Calculated properties

- Ga$_{2}$Al$_{2}$Te$_{5}$Se (space group #1): sX-LDA (remark: doubtful: it includes the strain energy of another functional's geometry) mixing energy relative to GaAlTe$_{3}$ and GaAlSe$_{3}$ in the Cc structure 3.828 meV per atom